First-principles data

Task: estimate the r2SCAN meta-GGA result for Nb₂NiSi₂ [Immm].
Answer: modulus of rigidity 136 GPa and elastic modulus (E) 337 GPa

Task: estimate the r2SCAN meta-GGA result for LiAg3Au3 [Cmmm].
Answer: E_form -0.2 eV atom⁻¹

Q: What does r2SCAN meta-GGA give for TbPdSn [P6̄2m]?
A: The incompressibility is 104 GPa.

Task: estimate the r2SCAN+rVV10 result for CaCdSe₂ [P4̄m2].
Answer: crystallographic density Dx 4.09 g/cc, E_compound − E_competing phases 204 meV/atom and cohesive energy per atom 3.56 eV atom⁻¹

Q: What does r2SCAN meta-GGA give for Ti₄NbN₅(310) [I4/m] (remark: on (310), N next to Ti, H to N)?
A: The DFT-r2SCAN energy of side-by-side NH₃ dissociation products is 0.04 eV.

Q: What does r2SCAN+rVV10 give for Cd₃₂GaSe₈S₂₄ [Cm] (no spin)?
A: The average volume per atom is 26 Å³ per atom.

Q: What does r2SCAN meta-GGA give for Ti₅Rh [P4/mmm]?
A: The average volume per atom is 16 Å³ per atom.

Q: What does r2SCAN meta-GGA give for AgSi₃₁ [Cm]?
A: The average volume per atom is 20 Å³ per atom.

Q: What does r2SCAN+U+rVV10 give for the (100) surface of Sr2CuF6 [Cmce] (remark: may be polar)?
A: The surface formation energy is 2.2 J/m^2.

Task: estimate the the study of a defect (r2SCAN+rVV10, against HSE06's band edges) result for Tl on Mg's site in MgIn2SnAs4 [I-42m].
Answer: defect formation energy at mid-gap under the most favorable growth conditions 0.15 eV

Q: What does r2SCAN+rVV10 give for famatinite (Cu₃SbS₄)?
A: The calculated band gap is 0.0 eV.
In experiments on it, the band gap is 0.74 eV (famatinite, 298 K).

Task: estimate the DD-RSH-CAM result for chalcopyrite CuGaTe₂.
Answer: calculated fundamental gap at the DD-RSH-CAM level 1.92 eV
Experimentally, it has a band gap of 1.24 eV (chalcopyrite, direct).

Q: What does r2SCAN meta-GGA give for Ni₆CuAl [Fm3̄m] (elements: metals)?
A: The lowest formation energy of an AB + BA antisite defect pair is -0.27 eV.

Task: estimate the r2SCAN meta-GGA result for ZrCuSiAs(103) [P4/nmm].
Answer: surface formation energy 1.5 J/m^2

Task: estimate the r2SCAN meta-GGA result for Cu₆MgS₆ [R3̄m].
Answer: E_form -0.5 eV atom⁻¹

Task: estimate the r2SCAN meta-GGA result for Y₂CdIn [Fm3̄m].
Answer: modulus of rigidity 33 GPa and elastic modulus (E) 85 GPa